We ran r2SCAN meta-GGA on C1 Ca1 O3 in P21/c and found that its ΔE_f is -2.4 eV/atom. Experimentally, C1 Ca1 O3 (limestone (calcite), R-3c) has a formation enthalpy of -1206.9 kJ/mol, or -2.5017 eV/atom (298.15 K).
When B8 Os1 W1 in Pmma is calculated with DFT (PBE), the ΔE_f is -0.1 eV/atom.
We ran r2SCAN meta-GGA on B1 Mg1 Rh3 in Pm-3m and found that its ΔE_f is -0.4 eV/atom.
We ran HSEsol on In1 K1 S2 in I4/mcm and found that its ΔE_f is -1.1 eV/atom.